Task: estimate the r²SCAN result for Sc4RhPt2Zn (10-11) (No. 166) (Zn-terminated, with Sc beneath and, on the other side, Sc-terminated, with Pt, Sc and Rh beneath).
Answer: surface energy γ̄ (mean of top and bottom surfaces) 1.57 J m-2 and directionally averaged mean tensile surface stress f 1.3 N/m

Q: What does r2SCAN+rVV10 give for Mg3HgTe4 (110) (No. 215) (Mg2Te2-terminated, with MgHgTe2 beneath and, on the other side, MgHgTe2-terminated, with Mg2Te2 beneath)?
A: The surface energy γ̄ (mean of top and bottom surfaces) is 0.41 J m-2 and the directionally averaged mean tensile surface stress f is 0.2 N/m.

Task: estimate the r²SCAN result for YCuAgIn (100) (No. 216) (terminated by half a plane of CuAg, with YIn beneath).
Answer: surface energy γ̄ (mean of top and bottom surfaces) 1.29 J m-2 and directionally averaged mean tensile surface stress f 1.1 N/m

Task: estimate the r2SCAN+rVV10 result for the (30-1) surface of MgCdTe2 (Cm) (ending in MgCdTe2 over MgCdTe2).
Answer: surface energy γ̄ (mean of top and bottom surfaces) 0.42 J m-2 and directionally averaged mean tensile surface stress f 0.3 N/m